First-principles data

Formula, Space group, Functional, Volume [Å^3/atom]
sodium nickel tin oxide Na6Ni3Sn7O20, No. 2, r2SCAN+U, 12.9